Calculations on Se [Pm-3m] with vdW-DF2 yield a N(E) within ~0.2 eV of EF of 0.621 states/eV per atom and a mean Fermi velocity ⟨vF⟩ of 13.62 10⁵ m/s.
With PBEsol, we obtain for Ge3 La1 Mg4 [P4/mmm, tetragonal] a N(E) within ~0.2 eV of EF of 0.335 states/eV per atom, an arithmetic mean of the Voigt and Reuss shear moduli of 31.55 GPa, an E_Hill of 80.38 GPa, a stiffness matrix element C11 of 117.0 GPa, a stiffness matrix element C12 of 22.69 GPa and a stiffness matrix element C13 of 40.02 GPa.
Calculations on LaRhGa4Si2 [P4/mmm] (on the lattice of LaRhAl4Si2) with r2SCAN yield a N(E) within ~0.2 eV of EF of 0.287 states/eV per atom, an arithmetic mean of the Voigt and Reuss shear moduli of 33.85 GPa, an E_Hill of 91.50 GPa, a stiffness matrix element C11 of 144.8 GPa, a stiffness matrix element C12 of 89.02 GPa and a stiffness matrix element C13 of 78.22 GPa.
With MGGAC, we obtain for B3 V1 [R-3m, rhombohedral] (+1.6% uniaxial strain along [1-100]) a N(E) within ~0.2 eV of EF of 0.160 states/eV per atom.
Calculations on Cd4PbTe5 [R-3m] (at 3 GPa) with LDA (remark: doubtful) yield a N(E) within ~0.2 eV of EF of 0.315 states/eV per atom.
With rev-vdW-DF2, we obtain for Nb1 Si2 Zr2 [P4/mbm, tetragonal] a N(E) within ~0.2 eV of EF of 0.420 states/eV per atom.
With MS-PBEl, we obtain for V2GaSi [P63/mmc] a N(E) within ~0.2 eV of EF of 0.841 states/eV per atom.
With LDA, we obtain for Ge1 Mn1 Mo1 [P-62m, hexagonal] a N(E) within ~0.2 eV of EF of 0.719 states/eV per atom, a spin polarization near EF of 16.37 % and a maximum local spin moment of 1.400 μ_B.
Calculations on Ba1 Ca3 Sr2 [P4/mmm, tetragonal] (-1% biaxial strain in the (100) plane) with r2SCAN yield a N(E) within ~0.2 eV of EF of 1.392 states/eV per atom, a strain energy Es of -0.233 meV per atom and a mean in-plane stress (negative in compression) of -0.002 GPa.
With r2SCAN, we obtain for Nb1 V5 [P-3m1, trigonal] (+2% uniaxial strain along [0001]) a N(E) within ~0.2 eV of EF of 1.623 states/eV per atom, a strain energy Es of 2.002 meV per atom and a tension-positive uniaxial stress of 1.654 GPa.
With PBEsol, we obtain for Cu4 Ir1 W1 [F-43m, cubic] a N(E) within ~0.2 eV of EF of 0.600 states/eV per atom, an arithmetic mean of the Voigt and Reuss shear moduli of 106.7 GPa, an E_Hill of 280.8 GPa, a stiffness matrix element C11 of 410.7 GPa, a stiffness matrix element C12 of 174.3 GPa and a stiffness matrix element C44 of 99.71 GPa.
Calculations on Co2 Fe3 Mn3 Ni2 [P4mm, tetragonal] (-2.25% biaxial strain in the (001) plane, other dimensions held) with SOGGA (remark: doubtful) yield a N(E) within ~0.2 eV of EF of 1.361 states/eV per atom, a spin polarization near EF of 15.09 % and a maximum local spin moment of 2.065 μ_B.
With r2SCAN, we obtain for Al1 In2 P1 Sb2 [F222, orthorhombic] a N(E) within ~0.2 eV of EF of 0.387 states/eV per atom.
Calculations on Au3 In2 Ni4 [C2/m, monoclinic] (+2% biaxial strain in the (001) plane, other dimensions held) with HSE06 yield a N(E) within ~0.2 eV of EF of 0.306 states/eV per atom, a strain energy Es of 12.65 meV per atom and a mean in-plane stress (negative in compression) of 6.415 GPa.
Calculations on D019 MoCo3 [P63/mmc] (-3% uniaxial strain along [1-100]) with TM yield a N(E) within ~0.2 eV of EF of 0.682 states/eV per atom, a spin polarization near EF of -3.88 % and a maximum local spin moment of 0.468 μ_B.
With HSE06, we obtain for Co1 Hf2 [I4/mcm, tetragonal] (on the lattice of Ta2Co) a N(E) within ~0.2 eV of EF of 0.855 states/eV per atom.
Calculations on Fe1 Ni2 Te4 [C2/m, monoclinic] (-1% biaxial strain in the (100) plane) with PBEsol yield a N(E) within ~0.2 eV of EF of 0.788 states/eV per atom, a maximum local spin moment of 0.026 μ_B, a strain energy Es of 1.812 meV per atom and a mean in-plane stress (negative in compression) of -1.562 GPa.
Calculations on thallium(I) selenide (Tl2Se) [P-3m1, trigonal] (on the lattice of In2Se) with WC yield a N(E) within ~0.2 eV of EF of 0.196 states/eV per atom.
With v2-sregTM, we obtain for Ba1 Ge2 Pd1 Si1 [I4mm, tetragonal] (+2.25% biaxial strain in the (001) plane) a N(E) within ~0.2 eV of EF of 0.400 states/eV per atom.
With optB88-vdW, we obtain for Ti3VB4 [Cm] (+1.5% uniaxial strain along [100], other dimensions held) a N(E) within ~0.2 eV of EF of 0.499 states/eV per atom.
With PBEsol+SOC, we obtain for Fe4 Si4 U1 [I4/m, tetragonal] (+3.6% biaxial strain in the (001) plane) (remark: not the ground state) a N(E) within ~0.2 eV of EF of 1.199 states/eV per atom, a maximum local spin moment of 1.793 μ_B and a max. abs. orbital moment on a single atom of 2.067 μ_B.
Calculations on Bi1 Ni1 Rh1 Sb1 Sr1 [P4/nmm, tetragonal] with SCAN yield a N(E) within ~0.2 eV of EF of 0.669 states/eV per atom.
With r²SCAN+rVV10, we obtain for In2Ga3As2Bi3 [Imm2] (+1.5% biaxial strain in the (001) plane) a N(E) within ~0.2 eV of EF of 0.069 states/eV per atom.
Calculations on Nb1 O6 Pb2 Ta1 [P4/mmm, tetragonal] (at 12 GPa) with r2SCAN yield a N(E) within ~0.2 eV of EF of 0.391 states/eV per atom.
Calculations on Al1 Cu2 Rh1 [Pmm2, orthorhombic] with optPBE-vdW yield a N(E) within ~0.2 eV of EF of 0.427 states/eV per atom.
With HSE06, we obtain for Al5 Cu2 Ti1 [I4/mmm, tetragonal] a N(E) within ~0.2 eV of EF of 0.262 states/eV per atom.
With optB88-vdW, we obtain for C1 Ge7 [Pmm2, orthorhombic] (+1% biaxial strain in the (010) plane) a N(E) within ~0.2 eV of EF of 0.068 states/eV per atom.
Calculations on S3 Sn1 Sr1 [Pm-3m, cubic] with WC yield a N(E) within ~0.2 eV of EF of 0.440 states/eV per atom.
Calculations on Cr5 Ir1 [P4/mmm, tetragonal] with r2SCAN (remark: doubtful) yield a N(E) within ~0.2 eV of EF of 0.543 states/eV per atom, a spin polarization near EF of 59.27 % and a maximum local spin moment of 2.002 μ_B.
Calculations on Ba1 O6 Sc2 Sn1 [P4/mmm, tetragonal] (on the lattice of BaAl2SnO6) with rSCAN yield a N(E) within ~0.2 eV of EF of 0.201 states/eV per atom.
Calculations on B2 Bi5 Ga2 In1 [R3m, rhombohedral] (+3.6% biaxial strain in the (0001) plane) with SCAN+rVV10 yield a N(E) within ~0.2 eV of EF of 0.207 states/eV per atom.
With PBEsol, we obtain for Nb1 Se6 Sn2 [C2/m, monoclinic] (on the lattice of NbSn2S6) a N(E) within ~0.2 eV of EF of 0.288 states/eV per atom.